With PET-OMat-S (machine-learned potential), we obtain for C substituting for B in W2FeB2 (P4/mbm) (1 in 12) a ΔE_sub of 1.98 eV.